PBE+D3 gives O substituting for N (site 2 of 2) in β-Si3N4 (space group P63/m) (1 in 16) (remark: doubtful) a net magnetic moment of the simulation cell (spin only) of 0.110 μ_B and a maximum site-projected spin moment of 0.005 μ_B.

GGA-PBEsol gives Si substituting for Ga (site 2 of 2) in Ga2AlP3 (space group P3m1) (12.5% Si) (remark: doubtful) a net magnetic moment of the simulation cell (spin only) of 0.219 μ_B and a maximum site-projected spin moment of 0.016 μ_B.

GGA-PBE gives the point defect V(N)[0] (site 6 of 6) in GaAl3B2N6 (space group Cm) (36 atoms/cell) a net magnetic moment of the simulation cell (spin only) of 1 μ_B and a maximum site-projected spin moment of 0.086 μ_B.

PBE+D3(BJ) gives the point defect V(N)[0] (site 2 of 4) in alpha-Ge3N4 (28 atoms/cell) (remark: doubtful: the moment doesn't fit the electron count, so bands are partly filled on this k-mesh) a net magnetic moment of the simulation cell (spin only) of 0.530 μ_B and a maximum site-projected spin moment of 0.091 μ_B.